DFT results

| Compound | Space group | System | Functional | Remark | Result | lab value |
|---|---|---|---|---|---|---|
| BiInSb2Te6 | Cm | - | PBE+D3(BJ) | doubtful | near-Fermi-level density of states (DOS, window half-width ≈ 0.2 eV) 0.071 states/eV per atom | - |
| In2SeS | P3m1 | sheet, 3 layers | LDA | - | theoretical smallest valence-to-conduction band gap at the same k-point 0.795 eV | - |
| ordered Ni2Si0.5Ge0.5O4 | F-43m | - | HSE06 | doubtful | largest local magnetic moment (spin contribution) 1.705 Bohr magnetons | - |
| SrCuFeO3 | Amm2 | - | PBEsol | - | volume 13 A^3/atom | - |
| monoclinic In2Ge2O7 | - | (110) face, 5.3 Å slab | HSE06@PBE | - | ionization potential (IP) 8.8 eV | - |
| cadmium telluride (CdTe) | - | slab model of the (110) surface, around 9 angstroms thick, outermost tellurium swapped out for sulfur | PBEsol | - | ionization potential (IP) 5.5 eV | - |
| WC-type MoN | - | - | AM05 | doubtful: it includes the strain energy of another functional's geometry | formation energy from the elements -0.4 eV per atom | MoN (phase not stated): formation enthalpy = -17 kcal/mol |
| cobalt selenide (CoSe) | P6_3/mmc | (10-10) face, 9.2 Å slab | PBEsol | - | near-Fermi-level density of states (DOS, window half-width ≈ 0.2 eV) 0.925 states/eV per atom | - |